Simulation summary

| Crystal | Case | Method | Remark | ΔEB(Ga 1s, initial state) with respect to the pristine-film Ga average [eV] | Initial-state chemical shift of the Ga 1s XPS binding energy from the same atom's defect-free value [eV] |
|---|---|---|---|---|---|
| melt-quenched amorphous InGaZnO₄ (quench rate 270 K/ps) | Ga atom (bonded to 4 O; 3.15 Å from the defect) at interstitial H (charge -1; as H on metal; nearest metals Zn at 1.6 Å, Zn at 2.0 Å, In at 2.7 Å, Ga at 2.8 Å and Zn at 3.1 Å) | DFT-r2SCAN | not checked against measurements; a learned potential made the glass; usually not the lowest form at this charge; includes a lasting rearrangement of the glass; without the cell's charged background, about 0.2 eV higher per unit of positive charge; with the core hole its sign may differ | -0.25 | -0.02 |
| Ga₂O₃ in the amorphous state | Ga atom (bonded to 4 O; 2.43 Å from the defect) at an O vacancy holding two H (charge +2; as one H on metal and a hydroxyl; the missing O was bonded to 3 Ga; nearest metals Ga at 1.8 Å, Ga at 1.9 Å, Ga at 2.4 Å, Ga at 3.1 Å and Ga at 3.5 Å) | DFT-r2SCAN | not checked against measurements; a learned potential made the glass; without the cell's charged background, about 0.2 eV higher per unit of positive charge; with the core hole its sign may differ | -0.11 | 0.05 |